V2W (Fd-3m, cubic) by PBEsol → bulk modulus B0 251 GPa
Cs2CaZn2S4 (C2/m, monoclinic) by PBEsol → bulk modulus B0 32 GPa
Ti2PBi (P63/mmc, hexagonal) by PET-MAD-S 1.6 (machine-learned potential) → bulk modulus B0 108 GPa
Y5ScGa2O2 (Amm2, orthorhombic) by PBEsol → bulk modulus B0 87 GPa
Nb4NiAs (P4/mcc, tetragonal) by PBEsol → bulk modulus B0 201 GPa
PtAuAgZn (P4mm) by PET-MAD-S 1.6 (machine-learned potential) → bulk modulus B0 125 GPa
Co2RhNiAgAl5 (Amm2, orthorhombic) by MACE-MPA-0 (machine-learned potential) → bulk modulus B0 165 GPa
Cu2CdSiS2Se2 (Fmm2, orthorhombic) by MACE-MPA-0 (machine-learned potential) → bulk modulus B0 62 GPa
ScNb2B4 (Immm, orthorhombic) by PBEsol → bulk modulus B0 249 GPa
VCo3Ni2 (C2/m, monoclinic) by SevenNet-0 (machine-learned potential) (remark: doubtful: it relaxed to a cell whose proportions differ from the given one's by over 8%) → bulk modulus B0 164 GPa
TaRu2Ge (I4/mmm, tetragonal) by PBEsol → bulk modulus B0 264 GPa
tetragonal scheelite BVO (I41/a, tetragonal) by PBEsol → bulk modulus B0 138 GPa [expt.: BiVO4 (C2/c): bulk modulus 150 GPa]
ordered InP0.25As0.75 (Pmn21, orthorhombic) by PBEsol → bulk modulus B0 58 GPa
FeCoPt4Ni3 (Cm, monoclinic) by PET-OMat-S (machine-learned potential) → bulk modulus B0 170 GPa
Fe2IrRh3Pt3 (Cm, monoclinic) by MACE-MPA-0 (machine-learned potential) (remark: not the ground state) → bulk modulus B0 253 GPa
CrMn5 (Amm2, orthorhombic) by MEAM (force field) → bulk modulus B0 143 GPa